Calculated properties

crystal & symmetry & theory & result \\
\hline
monoclinic Ba2MgAl2As4 & C2/m & AM05 & theoretical bandgap energy 0.29 eV \\
rhombohedral YAlCO & R-3m & r²SCAN & CBM effective mass 0.39 mₑ \\